DFT results

DFT (r2SCAN) run on hexagonal MoP (P-6m2), vacancy-assisted Hf migration, substitutional on the Mo site, paired with V_Mo (remark: not checked against measurements; a structure wasn't relaxed in its final electronic state; a saddle isn't fully relaxed; activation energies built on it missed their lab check) finished: activation energy for migration within the (001) plane = 4.02 eV, upper bound on the barrier to 3D long-range migration, E_m = 5.39 eV, highest saddle-point energy for solute jumps, relative to the most stable solute–vacancy pair = 3.07 eV
HSE06 ΔSCF run on HfO2 on SiO2/Si(001), Si atom (bonded to 2 O at 1.63 to 1.64 Å and 2 Si at 2.37 to 2.44 Å; 4.6 Å from the defect's centre; 0.2 Å into the Si from the Si/SiO2 interface at the channel's upper face) at interstitial H (charge +1; 0.9 Å into the Si from the Si/SiO2 interface at the channel's upper face) in a stack (remark: atoms' shifts narrowly missed their lab check; one small model of the interface; the frozen core made Si's shifts 12% too large in test molecules) finished: Si 2p BE shift (zero at the mean line inside defect-free Si) = 2.30 eV